Within r2SCAN+rVV10, Cs2Sr3Ti4O11(OH)2 [#42] is found to have an E_form of -2.94 eV atom⁻¹. TaRh2B2 [#144] was studied in r2SCAN, where its E_form equals -0.29 eV atom⁻¹. Within r2SCAN, Mg2Ti4N3 [#166] is found to have an E_form of -1.33 eV atom⁻¹. As measured, SnSe (Pnma) has a formation enthalpy of -88.7 kJ/mol (298.15 K). π-SnSe was studied in r2SCAN+rVV10, where its E_form equals -0.46 eV atom⁻¹. Fe7Rh2Al [#123] was studied in PBEsol, where its E_form equals -0.18 eV atom⁻¹. Sr15B4N14 [#75] was studied in r2SCAN, where its E_form equals -1.00 eV atom⁻¹. CuRh2Te4 [#12] was studied in r2SCAN+rVV10, where its E_form equals -0.36 eV atom⁻¹. Within r2SCAN, BeAl4SbAs3Te [Cm] is found to have an E_form of -0.49 eV atom⁻¹.